{"formula": "diamond cubic Si", "sg": "Fd-3m", "case": "Mg on Si's site, charge 0, spin 1, about C3v symmetry, nucleus: Si with 3 Si at 2.32 to 2.33 Å and 1 Mg at 2.61 Å, with the most spin, mean of 3 alike", "xc": "PBEsol on HSE06 geometries", "spin density integrated over the atom's Voronoi cell [electrons]": 0.213}